CaScGa (P4/nmm); DFT-r2SCAN; volume: 26.3 Å³/atom
ZrAuZn (Amm2); SevenNet-0 (machine-learned potential); volume: 18.5 Å³/atom
K2ThCu2S4 (C2/m); DFT-HSE06; volume: 23.4 Å³/atom
MgGe2Zn4O7 (R3m); DFT-r2SCAN; hole mass (harmonic mean over directions): 3.529 m_e
Mg4SSeTe2 (Amm2); PET-OMat-S (machine-learned potential); shear modulus (Hill average): 14.29 GPa; Young's modulus (Hill average): 38.23 GPa; Poisson's ratio (Hill average): 0.338; longitudinal speed of sound in a polycrystal: 4.227 km/s; transverse speed of sound in a polycrystal: 2.090 km/s; elastic Debye temperature: 226.3 K
N2Te3O (Cc); rVV10; lowest optical phonon at the zone centre (negative if imaginary): 48.54 cm⁻¹
MoPt3Cu2 (P4/mmm); PET-MAD-S 1.6 (machine-learned potential); energy of formation: -0.27 eV/atom
HfZrGe2O8 (I-4m2), +1.6% biaxial strain in the (100) plane; DFT-r2SCAN (remark: without LO-TO splitting); top optical phonon: 891 cm-1
Ba2LaTaO6 (C2/m), at 5 GPa; PET-MAD-S 1.6 (machine-learned potential) (remark: without LO-TO splitting); top optical phonon: 797 cm-1
Sr2CaF6 (Immm); r2SCAN+D3(BJ)-ATM; static permittivity: 6.9
Al2TaNbO8 (Imm2); DFT-r2SCAN; theoretical band gap: 2.80 eV
LaGa (P2_1/m); DFT (LDA); volume: 26.0 Å³/atom